{"compound": "C interstitial at the (5̄ 3̄ 4)/(3̄ 2 1) asymmetric GB (31°) of θ-CuAl₂", "system": "position 31 in the MLIP stability order of 95 sites (most stable = 1), coverage of 0.91 solute atoms per nm²", "method": "r2SCAN meta-GGA", "shortest C-Al distance [Å]": 2.01, "Voronoi volume of the C solute [Å³]": 10.3}
{"compound": "cubic Al₃Sc", "space_group": "Pm3̄m, No. 221", "system": "Cᵢ diffusion, rate-limiting transition state for 3D diffusion, C with 3 Al and 2 Sc neighbors", "method": "r2SCAN meta-GGA", "shortest C-Al distance [Å]": 1.87, "shortest C-Sc distance [Å]": 2.15, "distance of C from the nearest ideal Al site [Å]": 1.53, "length of C's hop [Å]": 1.67}